Q: What does r2SCAN+rVV10 give for acetone adsorbed on amorphous SiO2 with 2.1 OSiMe3 and 2.1 OH per nm² (non-dissociative adsorption, θ = 0.69 nm⁻²) (remark: distant slab atoms move, so it may depend on the cell's size; one small patch, and a learned potential made the glass; the surface is metastable, as it has a lower form; at best metastable, as a reacted form is lower in r2SCAN+rVV10)?
A: The deformation energy of the surface is 0.23 eV, the deformation energy of the adsorbate is 0.03 eV, the interaction energy of the deformed adsorbate and surface is -0.97 eV and the nonlocal dispersion term of the adsorption energy is -0.30 eV.

Q: What does r2SCAN+rVV10 give for CpH adsorbed on bare Cu(111) (coverage 1.14 per nm², intact)?
A: The deformation energy of the surface is 0.16 eV, the deformation energy of the adsorbate is 0.51 eV, the interaction energy of the deformed adsorbate and surface is -1.60 eV and the nonlocal dispersion term of the adsorption energy is -0.52 eV.

Q: What does r2SCAN+rVV10 give for TiCl4 adsorbed on hydroxylated MgO(111), with 13.1 bridging OH per nm² (coverage 1.09 per nm², intact) (remark: a bond of the surface opens)?
A: The deformation energy of the surface is 4.05 eV, the deformation energy of the adsorbate is 3.12 eV, the interaction energy of the deformed adsorbate and surface is -9.07 eV, the nonlocal dispersion term of the adsorption energy is -0.47 eV, the zero-point energy change on adsorption is 0.03 eV and the highest harmonic wavenumber of the adsorbate is 785 cm-1.

Task: estimate the r2SCAN+rVV10 result for Pt(MeCp)Me3 adsorbed on bare TiN(100) (non-dissociative adsorption, θ = 0.86 nm⁻²) (remark: partly dissociated, with a bond stretched by over 18%).
Answer: deformation energy of the surface 1.11 eV, deformation energy of the adsorbate 4.59 eV, interaction energy of the deformed adsorbate and surface -7.89 eV and nonlocal dispersion term of the adsorption energy -0.98 eV